Computed values

DFT (PBEsol) run on HfPdCdZn [Pmmm] finished: calculated density = 11.15 g/cm3, average nearest-neighbor distance = 2.793 Å, a = 3.290 Å, unit cell dimension b = 4.515 Å, unit cell dimension c = 4.639 Å, average distance between Hf and its 12 nearest neighbours = 2.958 Å
DFT (PBEsol) run on HgZnTeSe [R3m] finished: calculated density = 6.921 g/cm3, average nearest-neighbor distance = 2.593 Å, a = 4.291 Å, unit cell dimension c = 21.33 Å, average distance between Te and its 4 nearest neighbours = 2.725 Å
PBE+D3(BJ) run on Mo2SSe3 [P3m1] finished: calculated density = 6.702 g/cm3, average nearest-neighbor distance = 2.485 Å, a = 3.242 Å, unit cell dimension c = 12.54 Å, average distance between Mo and its 6 nearest neighbours = 2.495 Å
r2SCAN meta-GGA run on BaPbHf2O6 [P4/mmm] finished: calculated density = 9.323 g/cm3, average nearest-neighbor distance = 2.237 Å, a = 4.142 Å, unit cell dimension c = 8.279 Å, average distance between Hf and its 6 nearest neighbours = 2.071 Å
r2SCAN meta-GGA run on Cd₄TeSSe₂ [P3m1], superlattice, 2/2 stacking finished: calculated density = 5.397 g/cm3, average nearest-neighbor distance = 2.640 Å, a = 4.371 Å, unit cell dimension c = 28.54 Å, average distance between S and its 4 nearest neighbours = 2.600 Å, average distance between Te and its 4 nearest neighbours = 2.788 Å
DFT (PBEsol) run on ordered Al₀.₅Ga₀.₅P [P-4m2], superlattice, 1/1 stacking finished: calculated density = 3.246 g/cm3, average nearest-neighbor distance = 2.361 Å, a = 3.859 Å, unit cell dimension c = 5.450 Å, average distance between Al and its 4 nearest neighbours = 2.363 Å, average distance between Ga and its 4 nearest neighbours = 2.361 Å
DFT (PBE) run on PdPtBiSn [P3m1], superlattice, 3/3 stacking finished: calculated density = 11.80 g/cm3, average nearest-neighbor distance = 2.788 Å, a = 4.264 Å, unit cell dimension c = 16.88 Å, average distance between Pd and its 8 nearest neighbours = 2.835 Å, average distance between Pt and its 8 nearest neighbours = 2.824 Å
DFT (PBEsol) run on GaAs finished: calculated density = 5.295 g/cm3, average nearest-neighbor distance = 2.451 Å, a = 5.661 Å, average distance between As and its 4 nearest neighbours = 2.451 Å; vs measured: density 5.32 g/cm³ (semi-insulating), a = 5.653 Å (zincblende, 300 K)